Sc2InYN4 (No. 12) / DFT (r2SCAN) / mean distance from the Y site to its 6 nearest neighbours 2.378 Å